| formula | symmetry | case | functional | remark | E_f [eV per atom] |
|---|---|---|---|---|---|
| SnRb₂ClBr₅ | I4mm | - | HSE06 hybrid DFT | - | -1.41 |
| K2PbAs2 | Ibam | - | HSE06 hybrid DFT | doubtful: it includes the strain energy of another functional's geometry | -0.33 |
| In₃MgCo | Pm3̄m | - | OFR2 | doubtful: it includes the strain energy of another functional's geometry | 0.10 |
| In₄Rh₂Mn | P4/mmm | - | r2SCAN meta-GGA | - | -0.37 |
| MnPdHf | I4mm | - | DFT-LDA | doubtful: it includes the strain energy of another functional's geometry | -0.19 |
| MnFePdNi9 | P4mm | - | WC | doubtful: it includes the strain energy of another functional's geometry | -0.05 |
| Hf3Zr3PtCu | R3 | - | DFT-LDA | doubtful: it includes the strain energy of another functional's geometry | -0.26 |
| Cu2MgI4 | Cmmm | - | optB88-vdW | doubtful: it includes the strain energy of another functional's geometry | -0.73 |
| MoPt₂SnSe₈ | P2/m | - | rev-vdW-DF2 | - | -0.31 |
| SrSc2FeO6 | R-3 | - | DFT-LDA | doubtful: it includes the strain energy of another functional's geometry | -3.04 |
| BaNa2GeSSe3 | P1 | - | DFT (PBEsol) | - | -1.13 |
| AgCuP₂N₄ | I4̄ | - | RPA@r²SCAN | - | -0.09 |
| CdZn3SeTe3 | Amm2 | - | DFT-LDA | doubtful: it includes the strain energy of another functional's geometry | -0.38 |
| Be₄Cd₂Se₃Te₃ | P3m1 | - | HSE06 hybrid DFT | - | -0.57 |
| Co2Al2Sn | P-3m1 | - | HSE06 hybrid DFT | doubtful: it includes the strain energy of another functional's geometry | -0.08 |
| ZrCo7 | P-6m2 | - | r2SCAN meta-GGA | - | 0.08 |
| ZnRuMn₂C | P4/mmm | - | PET-OMat-S (machine-learned potential) | not the ground state | -0.05 |
| PdSe | P6₃mc | - | rVV10 | - | -0.05 |
| HgCdSn₂Te₄ | P2/m | - | HSE06 hybrid DFT | doubtful: it includes the strain energy of another functional's geometry | -0.23 |
| CsCl-type AgLa | Pm-3m | - | DFT (PBEsol) | - | -0.23 |
| HfCa₆S₈ | Fm3̄m | - | r2SCAN meta-GGA | - | -2.34 |
| AlZn₅Ag₂ | Pbam | - | SevenNet-0 (machine-learned potential) | - | -0.06 |
| Cu3Sn2Sb | P4/mmm | - | RPA@r²SCAN | - | 0.22 |
| AlNiPdHf | F4̄3m | - | rSCAN | - | -0.71 |
| Al₂Ag₂Co | R3m | ferromagnetic | DFT (PBEsol) | - | 0.01 |
| Hf3TiBi2As2 | P-3m1 | P-3m1 order with 0% unlike pairs | vdW-DF-cx | doubtful: it includes the strain energy of another functional's geometry | -0.64 |
| Mg₄Rb₂Cs₂Sb₃As | I4mm | - | DFT (PBEsol) | - | -0.61 |
| Pb4PtS2Se3 | R3m | - | PET-OMat-S (machine-learned potential) | - | -0.39 |
| BiTiO₃ | Pm3̄m | - | r²SCAN+rVV10 | - | -2.20 |
| Sn₄S₃Te | C2/c | - | PET-OMat-S (machine-learned potential) | - | -0.37 |
| Mo₃Ta₄ | I4/mmm | - | PET-OMat-S (machine-learned potential) | - | -0.17 |
| C₂₂H₁₂O₄ | P1̄ | - | PBEsol+D3(BJ) | doubtful: it includes the strain energy of another functional's geometry | -0.09 |